Calculated properties

With GGA-PBEsol, we obtain for SrEuCa2Mg2P2As2 (Cm) ((1,1) superlattice) a mean distance from Sr to its 9 nearest neighbours of 3.328 Å and a mean distance from Eu to its 9 nearest neighbours of 3.263 Å.